{"formula": "Al", "sg": "Fm-3m", "case": "cleavage through a sheet of interstitial O in the (111) plane, 3.63 O per nm² or 1 per 4 primitive cells of the plane, neutral cell, cut between atomic planes 2.30 Å apart", "xc": "PBEsol on rescaled r2SCAN geometries", "remark": "not checked against measurements", "change in unrelaxed cleavage energy per O atom with respect to the pristine crystal [eV]": -0.84, "σ_max of the rigid traction–separation curve (estimated at the r²SCAN peak position) [GPa]": 10.2, "relative change in cohesive strength vs. the pure crystal (estimated at the r2SCAN peak-stress separation) [%]": -16.0}